## Na$_8$Bi$_7$SbO$_{24}$ (R3, no. 146)
r2SCAN for the defects, against the other code's G0W0 band edges results
p-type pinning level above the G0W0 valence band edge: 2.45 eV
n-type doping limit below the G0W0 CBM: -1.25 eV

## TbBi$_2$O$_4$Cl (P4/mmm, no. 123)
r2SCAN for the defects, against the other code's G0W0 band edges results
p-type pinning level above the G0W0 valence band edge: 1.47 eV
n-type doping limit below the G0W0 CBM: -0.78 eV

## Mg$_2$OSe (Pmmn, no. 59)
r2SCAN for the defects, against the other code's G0W0 band edges results
p-type pinning level above the G0W0 valence band edge: 0.65 eV
n-type doping limit below the G0W0 CBM: 0.52 eV